Simulation summary

DD-PBE0 predicts that a water interstitial (H2O or 2 OH) in amorphous In-Ga-Zn oxide of atomic ratio In:Ga:Zn = 3:2:1 (at a site beside a void where it rests at charge 0 as two hydroxyls, with O bonded to In at 2.11 Å, In at 2.14 Å, and O bonded to Zn at 1.99 Å, In at 2.06 Å, Fermi level at the conduction band minimum, against water vapour) (remark: a learned potential made the glass; not checked against measurements, and a related check on crystals missed; without dispersion; one site in one model) has an energy required to form the defect in charge state 0 of -0.92 eV.
DFT (r2SCAN) gives an O atom (bonded to 1 In, 1 Ga and 1 Zn; 2.85 Å from the defect) at an O vacancy holding two H (charge 0; as two H on metals; the missing O was bonded to 2 Ga and 1 Zn; nearest metals Ga at 1.7 Å, Zn at 2.0 Å, Ga at 2.0 Å, Ga at 3.1 Å and In at 3.4 Å) in a-InGaZnO (In:Ga:Zn = 1:3:2) (remark: such values missed their lab check; a learned potential made the glass) a C_Q(¹⁷O) of 4.08 MHz and an EFG tensor asymmetry of 0.61.
transition-state theory on HSE06-D3(BJ)//r²SCAN+rVV10 gives the reaction [C5H7O2]* + Ru(EtCp)2 → EtCp* + [C5H7O2]Ru(EtCp)* (Ru(EtCp)2 = bis(ethylcyclopentadienyl)ruthenium) at a full inhibitor layer of acetylacetone (enol) (bound by Hacac + OH* → C5H7O2* + H2O; 3.1 per nm²), less one molecule per cell, on amorphous Ta₂O₅ with 4.7 OH/nm² (1.27 nm² supercell, gas pressure 10 Pa) (remark: not checked against measurements; a lower path may exist; from a constrained structure, not a true saddle; one patch of a glass that a learned potential made; the constraint may raise the top; the slab has a lower form; with estimated vibrations) a log10 k_fwd (k_fwd in s⁻¹, adsorbed reactant) at 250 °C of -32.2.
RPBE//rev-vdW-DF2 gives Al(CH₃)₂F adsorbed on IrAl(110) exposing both Al and Ir atoms (remark: the same calculation in rev-vdW-DF2 missed its lab check) an adsorption energy ΔE_ads (exothermic negative) of -1.09 eV and a formation energy w.r.t. Al(s) + CH₄(g) + HF(g) + H₂(g) of -1.05 eV.
ωB97M-V/SMD//B3LYP-D4 with no outer waters gives [Au(C₂H₄O₂)(OH)(H₂O)₂]2+ (solvent: water) (square planar, singlet, ligand bound by 1 carboxyl O, protonated at carboxyl O; ligand, in any protonation state: acetate) an E(HOMO) of -12.003 eV, an ε_LUMO (orbital may be diffuse) of -2.376 eV, a ΔE_solv (continuum model) of -934.5 kJ mol⁻¹ and a μ (center-of-mass origin) of 5.51 D.
r²SCAN-D4/SMD//B3LYP-D4 predicts that the Si–Ge oxidation reaction between ClO⁻ and the SiH₂(GeH₃)–GeH₃ molecular cluster model of SiGe in aqueous solution (3 additional explicit water molecules, 1 M etchant, single-step oxidation, alternative to the lowest pathway found) (remark: this method missed its lab check; ωB97M-V's barriers for Ge and SiGe are far above those from measured etch rates) has a Gibbs energy of activation at 25 °C taken as the largest increase from the reactants or any preceding minimum of 36.5 kJ mol⁻¹.
DFT (r2SCAN) predicts that a nearest-neighbor C_N–V_N pair in β-Si₃N₄ (defect charge 0, sites: N (3 × Si at 1.73 Å) and N (3 × Si at 1.73–1.74 Å)) (remark: such values missed their lab check; the frozen core may make Si's shifts 10 to 20% too large) has an initial-state chemical shift of the silicon 2p binding energy for one atom 1.4 Å from the centre of the defect, referenced to the perfect lattice of -0.25 eV, an initial-state chemical shift of the silicon 2p binding energy for one atom 2.0 Å from the centre of the defect, referenced to the perfect lattice of 0.31 eV, a Si 2p binding-energy shift from the defect-free crystal in the initial-state approximation (average of 2 atoms 2.7 Å from the defect center) of -0.65 eV and an initial-state chemical shift of the silicon 2p binding energy for one atom 2.9 Å from the centre of the defect, referenced to the perfect lattice of 0.28 eV.
ωB97M-V//ωB97X-D3(BJ) predicts that the gas-phase dissociation SiI3⁻ → SiI2⁻ + I (remark: not checked against measurements) has an energy change on dissociation at 0 K of 3.02 eV.
RPBE//rev-vdW-DF2 gives the reaction AlH2(Me-amd)* → AlH(Me-amd)* + H* on Al/Rh-terminated RhAl(110) (Me-amd: N,N'-dimethylacetamidinate) an Ea from the adsorbed reactant of 0.07 eV and a saddle-point energy with respect to the gaseous reactant of -2.47 eV.
PBE0-D4//rev-vdW-DF2 gives solid Al(C5H7O2)3 (molecular crystal, SG P21/c, 4 f.u./primitive cell) (remark: the same calculation in rev-vdW-DF2 missed its lab check on differences between like compounds) an electronic energy change on sublimation (no vibrational terms) of 126.5 kJ mol⁻¹, a sublimation enthalpy ΔH_sub at 298 K of 121.4 kJ mol⁻¹ and a D4 vdW part of the vibrationless sublimation energy of 135.9 kJ mol⁻¹.
ωB97M(2) with measured sublimation enthalpies predicts that the reaction 1/2 [IrCl3]2(g) + 1/2 SiH3CH3(g) → Ir(s) + 1/2 SiCl3CH3(g) + 3/2 HCl(g) (remark: the same calculation in ωB97M-V missed its lab check) has a reaction enthalpy at 298 K of -3.23 eV.
rev-vdW-DF2 predicts that CH₃CH₂CH₂ adsorbed at the Si-terminated (011) face of MnP-structured RhSi, with axes b < a < c (remark: this method missed its lab check) has an E_f (vs. CH₄(g), H₂(g)) of 0.97 eV.
B2GP-PLYP-D3(BJ)//ωB97X-D3(BJ) predicts that the fragmentation of gaseous LaO(OH) into LaO and OH⁻ upon electron capture (remark: not checked against measurements) has a thermodynamic threshold (T = 0 K) of 2.94 eV.
a collision-limit estimate on r²SCAN-D4//PBE0-D3(BJ) predicts that the gas-phase reaction SnH2(NCMe) → SnH2 + MeCN (NCMe: acetonitrile) (remark: not checked against measurements) has a log10(k∞,max/s⁻¹) at 200 °C of 8.8, a log10(k∞,max/s⁻¹) at 300 °C of 10.2 and a log10(k∞,max/s⁻¹) at 400 °C of 11.1.
PBE0-D3(BJ) predicts that the gas-phase reaction SeHPh → Se + C6H6 (remark: not checked against measurements; the products need a change of spin) has a ΔH‡ (298 K), one step of 190.5 kJ mol⁻¹ and an entropy of activation at 298 K and 1 bar (one step) of -11 J/(mol K).
r²SCAN+rVV10//rev-vdW-DF2 gives the cleavage of one H atom from adsorbed CH₃CH₂CHC to form CH₃CHCHC* and H* on the Sc/Si termination of ScSi(010) (axes chosen so that c < a < b) (remark: the same calculation in rev-vdW-DF2 missed its lab check; the program warned about an electronic state) an Ea from the adsorbed reactant of 0.89 eV.
ωB97M-V/SMD//B3LYP-D4 predicts that the aqueous SiH₂(SiH₃)–Br + F⁻ reaction (Si–Br scission, cluster model of Si after halogen etching) (explicit solvation by 3 further H2O, 1 mol dm⁻³ etchant, by an associative mechanism) (remark: this method missed its lab check; rough, as its top isn't a saddle) has a Gibbs energy of activation at 25 °C taken as the largest increase from the reactants or any preceding minimum of 30.7 kJ mol⁻¹, a base-10 logarithm of the per-bond Eyring rate in s⁻¹ at 25 °C and an etchant concentration of 1 mol L⁻¹ of 7.4 and a common logarithm of the per-bond second-order rate constant k2 in L mol⁻¹ s⁻¹ (Eyring theory, 25 °C, infinite dilution) of 7.4.
transition-state theory on ωB97M-V//r²SCAN+rVV10 gives the reaction Al(CH3)3(g) + H* → Al(CH3)2* + CH4(g) (exchange with a surface group; the molecule's C atom bonds to the surface group's H atom, and the rest of the molecule stays on the surface) at a surface N adatom on H-covered GaN(0001) surface with (2×2) periodicity and N adatoms (cell cross-section 1.05 nm² parallel to the surface) (remark: not checked against measurements; a lower path may exist) a log rate (base 10, s⁻¹ per free site) with the gas at 1 Torr as the initial state, at 700 °C of 0.1, a log rate (base 10, s⁻¹ per free site) with the gas at 1 Torr as the initial state, at 900 °C of 0.2, a log rate (base 10, s⁻¹ per free site) with the gas at 1 Torr as the initial state, at 1100 °C of 0.3, a log₁₀ of the first-order rate constant for reaction from the adsorbed state, in s⁻¹, at 700 °C of 7.0, a log₁₀ of the first-order rate constant for reaction from the adsorbed state, in s⁻¹, at 900 °C of 8.0 and a log₁₀ of the first-order rate constant for reaction from the adsorbed state, in s⁻¹, at 1100 °C of 8.7.
RPBE on rescaled r²SCAN geometries gives F trapped at a vacancy of Al in Ru₂Al₃ (space group I4/mmm, No. 139) (energetically preferred Al site, 4 Al and 1 Ru around F, vacancy creation energy counted, F supplied by F₂ gas, removed Al transferred to its elemental reservoir) (remark: not checked against measurements) a solution energy E_sol excluding zero-point energy of 1.35 eV and a heat of solution with the ZPE correction calculated in r2SCAN of 1.36 eV.
r²SCAN+rVV10 predicts that acetylacetone (enol) adsorbed on bare Pt(111) (1.07 nm² cell) (remark: its electronic state is in doubt) has a minimum C(molecule)–Pt(surface) distance of 2.10 Å, a minimum O(molecule)–Pt(surface) distance of 2.18 Å, an increase in d(C-C) over its gas-phase value for the adsorbed molecule's most stretched C-C bond of 9 % and a sum of the Bader net atomic charges over the adsorbed molecule of -0.05 e.
hybrid DFT (HSE06) predicts that interstitial H at the interface between SiO₂ and Si₀.₇₅Ge₀.₂₅(110) strained to the Si lattice (depth 0.1 Å in Si₀.₇₅Ge₀.₂₅ (interface 2), 2-fold Si coordination for q = +1, 1-fold for q = -1) (remark: one site in one model; a metastable level; this method missed its lab check; includes rebonding) has a trap energy ET − Ev in Si₀.₇₅Ge₀.₂₅ band-edge reference, vertical transition -1 → 0 of -0.05 eV, an E_rel (q: -1 → 0, after the vertical transition) of 0.30 eV and a 1D configuration coordinate offset ΔQ, charge states 0/-1 of 3.7 amu^½ Å.
HSE06 + transition-state theory with a kT/h prefactor gives oxygen vacancy near the a-Al₂O₃/a-SiO₂ interface (0.5 Å into the amorphous SiO2 from interface 1, total charge +1, reaction: H in the O vacancy → the vacancy + H on a nearby anion) (remark: one path at one site in one model; more than one step, with one saddle converged; not checked against measurements) a log10 of the ZPE-corrected forward rate constant in s⁻¹ at 125 °C of -9.2 and a log10 of the ZPE-corrected forward rate constant in s⁻¹ at 400 °C of 0.1.
r²SCAN+rVV10 predicts that O-deficient La-doped monoclinic ZrO₂ (P21/c), 6.25% of cations replaced by La, 1.56% of O sites vacant to balance the dopant and 3.12% more vacant and uncompensated (stress-free, Zr₃₀La₂O₆₁ SQS supercell, one configuration) has an angle between the a and c axes of the monoclinic cell (β) of 98.2 deg and an average volume per cation of 35.34 Å3.
r²SCAN+rVV10 predicts that polar orthorhombic (Pca21) Hf0.5Zr0.5O2 with Gd on 6.25% of the cation sites and compensating vacancies on 1.56% of the O sites ((001) film at +1% biaxial strain, one quasi-random Hf15Zr15Gd2O63 cell, lowest unconstrained path found for polarization reversal in 32 formula units) (remark: the saddle is unconfirmed; 4f levels left out) has a V‡ per cation site of 34.48 Å3 and a calculated energy gap (at the transition state) of 4.0 eV.
transition-state theory on r²SCAN+rVV10 predicts that the reaction C5H14NSi* + H2O → SiMe3(NMe2) + OH* at a full inhibitor layer of (dimethylamino)trimethylsilane (bound by SiMe3(NMe2) → SiC5H14N* + ½ H2; 1.9 per nm²) on clean Ru(0001) surface (1.57 nm² supercell, gas pressure 10 Pa) (remark: this method missed its lab check on layers' densities and losses) has a kB T² d ln k/dT for the reaction from the adsorbed state at 250 °C of 0.87 eV, a log10 of the first-order pre-exponential factor for reaction of the adsorbed species in s⁻¹ at 250 °C of 13.2, a log10 k_fwd (k_fwd in s⁻¹, adsorbed reactant) at 250 °C of 4.8, a log kb (base 10, backward reaction, s⁻¹) at 250 °C of 5.8, an Arrhenius-form activation energy for release of the gaseous product from the surface at 250 °C of 1.12 eV and a log10(A_des / s⁻¹) for the gaseous product at 250 °C of 18.8.
r²SCAN + SOC + Boltzmann transport with a constant mean free path predicts that epsilon-Cu₃Sn (space group Pmmn, No. 59) (r²SCAN meta-GGA geometry, axes labelled b, c, a from longest to shortest) (remark: the same calculation in r2SCAN missed its lab check) has a nH(295 K) from the magnitude of the mean Hall coefficient of 4.84 ×10²² cm⁻³ and a Hall mobility per nanometre of carrier mean free path (T = 295 K) of 1.32 cm²/Vs.
HSE06 ΔSCF predicts that an O atom (bonded to 1 H at 0.98 Å, 1 Al at 1.84 Å and 1 Ga at 1.88 Å; bonded to the added H; 0.2 Å into the amorphous InGa3Zn2O8 from the interface) at an O vacancy with added 2 H (charge +4; 0.7 Å into the amorphous InGa3Zn2O8 from the interface) in a stack of bilayer of a-Al₂O₃ on top of a-InGa₃Zn₂O₈ (remark: atoms' shifts narrowly missed their lab check; one small model of the interface; includes a wider rearrangement of the stack; the passivant doesn't stay bonded at the defect) has a change in the same atom's O 1s binding energy on introducing the defect of 2.77 eV.
transition-state theory on RPBE//r²SCAN+rVV10 predicts that the reaction O-H* + O-HfCl3* → (O)2HfCl2* + HCl (later ligand exchange; following O-H* + HfCl4 → O-HfCl3* + HCl; the grafted Hf is bonded to one O and one OH of the surface) on mixed OH- and H-terminated Si(100)-(2×1), one of each on every dimer, OH all on one side of the dimer row (cell cross-section 1.18 nm² parallel to the surface) (remark: r2SCAN+rVV10 missed its lab check on barriers; the products lie above the transition state) has a common logarithm of the reaction rate constant over the barrier (s⁻¹) at T = 100 °C of 5.9, a common logarithm of the reaction rate constant over the barrier (s⁻¹) at T = 200 °C of 7.3, a common logarithm of the reaction rate constant over the barrier (s⁻¹) at T = 300 °C of 8.1 and a common logarithm of the reaction rate constant over the barrier (s⁻¹) at T = 400 °C of 8.8.
PBE0-D3(BJ)//ωB97X-D3(BJ) predicts that the gas-phase reaction HfCp2Cl2 + cyclo[NHSiH2NHSiH2] → Hf(NHSiH2NHSiH2Cl)Cp2Cl (second reactant: a molecular model of a silazane ring of two Si; surface modeled: silicon nitride) (remark: not checked against measurements; a structure keeps a stray imaginary mode) has an enthalpy change of the reaction at 298 K of -63.1 kJ mol⁻¹.
ωB97M-V//ωB97X-D3(BJ) predicts that the gas-phase dissociative ionization e⁻ + SiEtF3 → SiEtF2⁺ + F + 2 e⁻ (remark: not checked against measurements) has a thermodynamic threshold (T = 0 K) of 14.42 eV.
LAK + Boltzmann transport with a constant mean free path predicts that Al₂NiSc (space group Cmcm, No. 63) (r²SCAN meta-GGA geometry, axes labelled b, c, a from longest to shortest) (remark: the same calculation in r2SCAN missed its lab check; so anisotropic that a polycrystal's value can lie far from the mean) has a nH(295 K) from the magnitude of the mean Hall coefficient of 2.81 ×10²² cm⁻³ and a Hall mobility per nanometre of carrier mean free path (T = 295 K) of 1.40 cm²/Vs.
rev-vdW-DF2 predicts that Cl adlayer on the mixed Si/Ti-terminated Ti₅Si₃(0001) surface (1.44 nm² of surface per periodic cell) (remark: not checked against measurements) has an E_form per adsorbate (mean, 4.2 nm⁻², Cl₂(g) reference) of -2.92 eV, an E_form per adsorbate (mean, 5.6 nm⁻², Cl₂(g) reference) of -2.67 eV, an E_form per adsorbate (mean, 6.9 nm⁻², Cl₂(g) reference) of -2.49 eV and an E_form per adsorbate (mean, 8.3 nm⁻², Cl₂(g) reference) of -2.33 eV.